DFT results

Crystal & System & Functional & Remark & Minimum harmonic wavenumber among the band's modes [cm⁻¹] & Harmonic wavenumber of the highest mode in the band [cm⁻¹] \\
\hline
amorphous SiO$_{2}$ slab bearing 4.1 OH per square nanometer of surface & band of the antisymmetric deformation of CH3 bonded to N (2 modes per cell) at the reacting site after the step O-H* + (O)2Hf(NEtMe)2* → (O)3Hf(NEtMe)* + HNEtMe (earlier: Hf(NEtMe)4 binds at O-H and loses NEtMe as HNEtMe, then the grafted group loses NEtMe as HNEtMe to another O-H), 1.5 nm² cell & r2SCAN+rVV10 & such values missed their lab check in r2SCAN+rVV10; one small patch, and a learned potential made the glass; the product may have lower forms & 1470 & 1501 \\